Simulation summary

* As_Si close to the Si4O5N2–Si(001) interface, site in the amorphous Si4O5N2 film, 1.6 Å off interface 2, bonds to 1 nitrogen and 3 oxygen: TASK (remark: one site in one model; includes a wider rearrangement of the stack; not converged with the cell's size; the same calculation in HSE06 missed its lab check) defect level (+1/0) above EV of silicon 0.37 eV
* regular Si-Si bond with added Cl near the SiO2/Si(001) interface (model 2), located in Si, interface 1 at a distance of 1.9 Å: HISS (remark: one site in one model; the passivant doesn't stay bonded at the defect; the defect moves or rebonds away from this site; its rebonding leaves an atom further out short of a bond; the same calculation in HSE06 missed its lab check) defect level (0/-1) above EV of silicon 0.92 eV
* an N dangling bond (backed by two Si) with O in place of the N near the interface of Si2N2O on Si(001), 0.4 Å into the amorphous Si2N2O from interface 1: TASK (remark: one site in one model; one charge is only metastable; the same calculation in HSE06 missed its lab check) defect level (+2/0) above EV of silicon -0.75 eV, defect level (+1/0) above EV of silicon -1.82 eV
* N occupying a lattice site of Si with additional H near the interface between a film of HfO2 and its Si(001) substrate, distance from interface 1 2.1 Å, within Si, upper (001) face adjoining HfO2: HSE06 (remark: one site in one model; one charge is only metastable; includes a wider rearrangement of the stack; its depth differs with its charge; this method missed its lab check) defect level (+1/0) above EV of silicon -0.18 eV
* a Si dangling bond (backed by two Si and one O) with added O near the interface of HfO2/SiO2 on Si(001), 0.6 Å into the Si from interface 1, the upper (001) face of Si against SiO2: HISS (remark: one site in one model; one charge is only metastable; a lower structure may be missing; the passivant also bonds to other atoms; the same calculation in HSE06 missed its lab check) defect level (0/-1) above EV of silicon -0.07 eV
* H interstitial near the Si(111) interface with Si3N4, depth 4.1 Å in Si (interface 2), bonded to 2 Si in charge state +1 and to 1 Si in charge state -1: TASK (remark: one site in one model; the same calculation in HSE06 missed its lab check) defect level (+1/0) above EV of silicon 0.63 eV
* O interstitial near the Si(001) interface with Al2O3, 1.9 Å into the Si from interface 2, lower (001) face of Si against Al2O3, bonded to 2 Si at charge 0 and to 2 Si at charge -2: HISS (remark: one site in one model; one charge is only metastable; includes a wider rearrangement of the stack; its rebonding leaves an atom further out short of a bond; not converged with the cell's size; its depth differs with its charge; the same calculation in HSE06 missed its lab check) defect level (0/-2) above EV of silicon 1.43 eV, defect level (-1/-2) above EV of silicon 1.45 eV
* interstitial H near the interfaces of the Hf0.5Zr0.5O2/SiO2 stack on Si(001), 0.7 Å on the SiO2 side of interface 2, the first interface of SiO2 with Hf0.5Zr0.5O2, bonds to 1 O (q = +1), to 1 Hf (q = -1): HISS (remark: one site in one model; one charge is only metastable; the H stays a proton, with its electrons on the stack's own atoms; its depth differs with its charge; the same calculation in HSE06 missed its lab check) defect level (0/-1) above EV of silicon -1.37 eV
* interstitial H near the interfaces of the ZrO2/SiO2 stack on Si(001), depth 2.4 Å in the amorphous ZrO2, from interface 2 (the first interface between SiO2 and ZrO2), 1 O neighbours in charge state +1, 2 Zr in charge state -1: HISS (remark: one site in one model; not converged with the cell's size; the same calculation in HSE06 missed its lab check) defect level (+1/-1) above EV of silicon 0.89 eV